{"compound": "rutile O₂Ti", "space_group": "P4₂/mnm, tetragonal", "system": "Al_Ti-V_O complex, charge +2, spin 1/2, about C1 symmetry, nucleus: O with 2 Ti at 1.89 to 2.07 Å and 1 Al at 1.90 Å, 2.57 Å from the atom with the most spin", "method": "PBEsol on HSE06 geometries", "isotropic part of the ¹⁷O hyperfine tensor [MHz]": -4.13, "anisotropic ¹⁷O hyperfine coupling constant b (A∥ = a + 2b) [MHz]": -8.93, "¹⁷O quadrupole coupling constant [MHz]": -1.66, "site spin magnetisation (Voronoi-cell integration) [electrons]": 0.056}
{"compound": "Al₃Sc", "space_group": "Pm-3m, cubic", "system": "free-standing 2.36 nm thick (111) film, 10 monolayers, 300 K, transport along [10-1]", "method": "PBEsol on rescaled r²SCAN geometries", "remark": "not checked against measurements", "width-normalized ballistic conductance at ΔE_F = -0.2 eV [G₀/nm]": 12.6, "width-normalized ballistic conductance at ΔE_F = -0.1 eV [G₀/nm]": 11.9, "width-normalized ballistic conductance at ΔE_F = +0.1 eV [G₀/nm]": 11.0, "width-normalized ballistic conductance at ΔE_F = +0.2 eV [G₀/nm]": 10.7}
{"compound": "hexagonal ReB2", "space_group": "P63/mmc", "system": "r2SCAN structure", "method": "HSE06 + Boltzmann transport with a constant mean free path", "remark": "the same calculation in r2SCAN missed its lab check; the mean Hall coefficient's sign depends on the scattering that is assumed; so anisotropic that a polycrystal's value can lie far from the mean", "ordinary low-field Hall coefficient R_H for B ∥ a at 295 K (negative for electrons) [×10⁻¹⁰ m³/C]": 1.67, "low-field ordinary Hall coefficient R_H at 295 K for B ∥ c [×10⁻¹⁰ m³/C]": -2.64, "orientationally averaged weak-field ordinary Hall coefficient at 295 K [×10⁻¹⁰ m³/C]": 0.234}
{"compound": "initially bare Cu(111), then modified (added Br: 1.5 per nm²)", "system": "recoil ejection of Br from the surface, kick along the outward normal to the Br atom, which has 3 Br-Cu bonds to the surface and is outermost, 0.66 nm² cell at 0 K", "method": "PBEsol on r²SCAN geometries", "remark": "the same calculation in r2SCAN missed its lab check on differences between elements' cohesive energies", "single-point removal energy of neutral Br with no geometry optimization [eV]": 3.38}
{"compound": "F_O in amorphous Ga-Zn oxide (Ga:Zn = 1:2)", "system": "O site, first-shell Zn at 1.96, 1.97, 1.99 and 2.00 Å in the undefected cell", "method": "HSE06 (relaxed in HSE06)", "remark": "a learned potential made the glass; not checked against measurements; one site in one model", "energy of reaction of ½F₂ with the oxygen vacancy of charge 0 to give a filled site of charge +1 (Fermi level at the bottom of the conduction band, negative if energetically favourable) [eV]": -4.05, "energy of reaction of ½F₂ with the oxygen vacancy of charge +2 to give a filled site of charge +1 (Fermi level at the bottom of the conduction band, negative if energetically favourable) [eV]": -4.98}
{"compound": "monoclinic ZrO2", "space_group": "P21/c", "system": "C on O's site next to Ti on Zr's site, charge -2, at a 4-fold site of O, C1 symmetry, local vibrational mode: the only one, mainly a stretch of Ti-C", "method": "HSE06 at r²SCAN's lattice", "remark": "its lab check passed, but had no case like this; the structure may be metastable in r2SCAN", "harmonic vibrational frequency [1/cm]": 896}
{"compound": "amorphous InGaZnO4", "system": "Zn atom (bonded to 4 O; 3.47 Å from the defect) at an O vacancy (charge 0; the missing O was bonded to 2 Ga and 2 Zn; nearest metals Ga at 1.4 Å, Zn at 1.6 Å, Zn at 2.3 Å, Ga at 2.4 Å and Zn at 3.5 Å)", "method": "DFT (r2SCAN)", "remark": "not checked against measurements; a learned potential made the glass; with the core hole its sign may differ", "initial-state zinc 1s core-electron binding energy minus its mean value in the film without defects [eV]": 0.07, "defect-induced initial-state shift in the Zn 1s binding energy of the same atom [eV]": -0.05}
{"compound": "bare W(110) slab", "system": "surface W atom (bonded to H and 10 W; level with the adsorbate-free surface's top heavy atom; one of 2 alike) beside reacted PH3 (split into HP (on W) and 2 × H (on W)), θ = 0.88 nm⁻²", "method": "PBEsol ΔSCF on r²SCAN+rVV10 geometries", "remark": "its lab check passed, but had no case like this; other products may be lower", "binding energy E_b of the tungsten 4f7/2 level with respect to the Fermi energy after calibration to one experimental line [eV]": 31.21, "ΔBE(W 4f7/2) vs. the substrate peak [eV]": -0.18}
{"compound": "gas-phase ion-pair formation e⁻ + C2F5CH=CH2 → CF3CF2CHCH⁺ (rearranged) + H⁻ + e⁻", "system": "parent molecule: 3,3,4,4,4-pentafluoro-1-butene", "method": "ωB97M-V//ωB97X-D3(BJ)", "remark": "not checked against measurements", "thermodynamic threshold energy at 0 K [eV]": 12.34}
{"compound": "gas-phase dissociation dmap → (CH3)2NCH2C(O)CH3 + H", "system": "parent molecule: 1-dimethylamino-2-propoxyl radical", "method": "ωB97M-V//ωB97X-D3(BJ)", "remark": "not checked against measurements", "BDE at 0 K [eV]": 0.60}
{"compound": "gaseous IrH(SiH3)Cp", "method": "ωB97X-D3(BJ)", "total dipole moment [D]": 4.40}
{"compound": "CSi", "space_group": "P6₃mc, hexagonal", "system": "cleavage on the (10-11) plane, Si/C-terminated surface pair of 4H, formed by parting adjacent atomic layers originally 0.48 Å apart", "method": "DFT (r2SCAN)", "remark": "on a k-mesh that may miss the band edges", "theoretical energy gap E_g with the separation across the cleavage plane rigidly increased by 0.15 Å [eV]": 2.57, "theoretical energy gap E_g with the separation across the cleavage plane rigidly increased by 0.3 Å [eV]": 2.36, "theoretical energy gap E_g with the separation across the cleavage plane rigidly increased by 0.45 Å [eV]": 1.99, "theoretical energy gap E_g with the separation across the cleavage plane rigidly increased by 0.6 Å [eV]": 1.54, "theoretical energy gap E_g with the separation across the cleavage plane rigidly increased by 0.8 Å [eV]": 0.83, "theoretical energy gap E_g with the separation across the cleavage plane rigidly increased by 1.05 Å [eV]": 0.09}
{"compound": "unsupported 6-cation-layer ZrO₂ (101) slab cleaved from the tetragonal P42/nmc phase", "system": "indexed on a 3.6 × 3.6 × 5.2 Å cell, bare, doped with 1 Ti for Zr per 45 Å² cell, dopants in the outermost cation layer", "method": "LDA on r²SCAN+rVV10 geometries", "remark": "not checked against measurements", "dopant solution energy (rutile TiO₂ consumed, monoclinic ZrO₂ formed) [eV per Ti]": 0.387, "change in vacuum-level offset upon doping (face nearer the dopants minus far face) [eV]": -0.10}
{"compound": "reaction Rh(hfac)(CO)2* → Rh(hfac)(CO)* + CO* on Rh(211)", "system": "hfac: hexafluoroacetylacetonate", "method": "RPBE//rev-vdW-DF2", "remark": "this method puts whole depositions too far uphill", "reaction energy for separately adsorbed reactants and products [eV]": -0.63}
{"compound": "pseudomorphic Mo film on the bare cubic TaN(100) surface", "method": "DFT-PBEsol", "remark": "the same calculation in r2SCAN+rVV10 missed its lab check on wetting; depends on the slab's thickness, as the crystal is unstable; includes a change of the substrate itself; a soft, vacancy-free slab, unlike the real crystal; the slab's layers can slide, which moves energies by 0.2 eV", "per-atom energy of added monolayer 2 with the unstrained bulk metal as zero [eV]": -0.39}
{"compound": "the reaction Ti(Cp)* + H* → Ti* + CpH* on Si-terminated C54-TiSi2(111)", "method": "rev-vdW-DF2", "remark": "this method missed its lab check; only an estimate, as no saddle converged", "activation energy E_a (reference: reactants adsorbed separately) [eV]": 2.58}
{"compound": "gaseous Sn(OH)(dmamp)", "system": "name: (1-dimethylamino-2-methyl-2-propoxo)(hydroxo)tin", "method": "binary-encounter-Bethe (BEB) theory on Hartree-Fock orbitals with an ωB97M-V threshold", "remark": "not checked against measurements", "Maxwellian-averaged ionization rate coefficient at an electron temperature of 2 eV [m³/s]": 6.5e-16, "Maxwellian-averaged ionization rate coefficient at an electron temperature of 3 eV [m³/s]": 4.7e-15, "Maxwellian-averaged ionization rate coefficient at an electron temperature of 5 eV [m³/s]": 3e-14, "Maxwellian-averaged ionization rate coefficient at an electron temperature of 10 eV [m³/s]": 1.6e-13}
{"compound": "indium zinc oxide (amorphous, 1 In per 1 Zn)", "system": "Zn atom (bonded to 5 O at 1.91 to 2.50 Å), defect-free, melt-quenched sample 4", "method": "DFT (r2SCAN)", "remark": "such values missed their lab check; a learned potential made the glass", "⁶⁷Zn NMR quadrupolar coupling parameter C_Q [MHz]": -24.5, "quadrupolar asymmetry": 0.86}
{"compound": "amorphous In-Zn oxide (In:Zn = 1:2)", "system": "O atom (bonded to 2 In and 2 Zn; 3.21 Å from the defect) at an O vacancy (charge 0; the missing O was bonded to 4 In; nearest metals In at 1.7 Å, In at 1.8 Å, In at 2.5 Å, Zn at 2.9 Å and In at 2.9 Å)", "method": "DFT (r2SCAN)", "remark": "not checked against measurements; a learned potential made the glass; includes a lasting rearrangement of the glass; with the core hole its sign may differ", "initial-state oxygen 1s core-electron binding energy minus its mean value in the film without defects [eV]": 0.12, "defect-induced initial-state shift in the O 1s binding energy of the same atom [eV]": 0.23}
{"compound": "oxygen segregated at the Cu(111)∥Al-terminated wz-AlN(0001) coincidence interface", "system": "preferred site, area per solute 0.72 nm², surface cell ratio 13:9, relative rotation 13.9°, residual AlN strain -2.2% / -2.2%", "method": "DFT (r2SCAN)", "remark": "an idealized interface, with no sites tried inside the AlN", "closest O-Al separation at the solute atom [Å]": 1.74, "closest O-Cu separation at the solute atom [Å]": 1.87, "Bader charge of solute O [e]": -1.37, "volume of the Voronoi polyhedron around the O solute [Å^3]": 9.8}
{"compound": "solid Ru(C18H30)(cod) (C18H30 has SMILES CCc1c(CC)c(CC)c(CC)c(CC)c1CC)", "system": "molecular crystal, space group P-1, Z = 2 in the primitive cell", "method": "PBE0-D4//rev-vdW-DF2", "remark": "the same calculation in rev-vdW-DF2 missed its lab check on differences between like compounds", "sublimation energy at 0 K without ZPE [kJ mol⁻¹]": 119.7, "subl. enthalpy (298 K, ΔE_static − 2RT approximation) [kJ mol⁻¹]": 114.7, "D4 dispersion correction to the static sublimation energy [kJ mol⁻¹]": 145.9}
{"compound": "gas-phase ion-pair formation e⁻ + Sn(OH)(dmap) → Sn(OH)⁻ + dmap⁺ (rearranged) + e⁻", "system": "dmap: 1-dimethylamino-2-propoxo", "method": "ωB97M-V//ωB97X-D3(BJ)", "remark": "not checked against measurements", "thermodynamic threshold energy at 0 K [eV]": 8.16}
{"compound": "an O vacancy with added F near the interface of SiO2 on Si0.75Ge0.25(001) strained to Si", "system": "1.8 Å into the amorphous SiO2 from interface 1", "method": "hybrid DFT (HSE06)", "remark": "one site in one model; its depth differs with its charge; not checked against measurements", "binding energy (positive if bound) relative to interstitial F 5.3 Å into the amorphous SiO2 (Fermi level at the VBM of Si0.75Ge0.25) [eV]": 2.12, "binding energy (positive if bound) relative to interstitial F 5.3 Å into the amorphous SiO2 (Fermi level at mid-gap of Si0.75Ge0.25) [eV]": 1.21}
{"compound": "the reaction CCC* → C2* + C* on Si-terminated TiSi(210) (axes b < c < a)", "method": "harmonic transition-state theory on rev-vdW-DF2", "remark": "this method missed its lab check on barriers; the surface itself rearranges", "log10 of the forward rate coefficient in s⁻¹ at 200 °C": -8.1, "log10 of the forward rate coefficient in s⁻¹ at 300 °C": -4.4, "log10 of the forward rate coefficient in s⁻¹ at 400 °C": -1.8, "base-10 logarithm of the per-site reverse rate constant in s⁻¹ at 300 °C and unit coverages": 2.2}